Calculated properties

NbCrB3 (C2/m), 2 + 2 superlattice by PBEsol => volume per atom 8.9 A^3/atom
Zr2Ti2Ag (Cmmm), 1 + 1 superlattice by HSE06 => volume per atom 19.7 A^3/atom